Calculated properties

As₂Se₃ in non-crystalline form, reaction As-As + H2 → As-H + H-As of one molecule with one As-As bond, at one 2.54 Å bond picked as typical, with the attacked As bonded to 2 Se and 1 As, and the leaving As to 2 Se and 1 As at angles of 86° and 96° to the bond, with the molecule beside it, before it reacts; r²SCAN+rVV10 (remark: a learned potential made the glass); separation between the attacked As and the departing As: 2.53 Å; As···H separation of the attacked centre and the guest molecule's attacking atom: 4.46 Å; distance between the molecule's attacking and transferred hydrogen atoms: 0.75 Å; r(leaving As···transferred H): 3.03 Å